Computed values

Ca2LaRh [Cmcm], (110) surface, 11.2 Å film by DFT (r2SCAN) => electron work function 2.81 eV
Ni₅Ti [Cmmm], (010) surface, film 15.8 angstroms in thickness by MS-PBEl => electron work function 4.43 eV